First-principles data

Formula & Symmetry & Theory & Theoretical density [g/cm3] & Energy above the convex hull of competing phases [meV per atom] \\
\hline
ZnCo3Fe7GeO16 & Cm & r²SCAN+U & 5.37 & 14 \\